r²SCAN+rVV10 gives TlCd5O(OH)6F5 [P1] a bulk modulus of 95 GPa.
r²SCAN+rVV10 gives the Sc-Os-Cd compound Sc$_{2}$OsCd [Pm-3m] a bulk modulus of 118 GPa.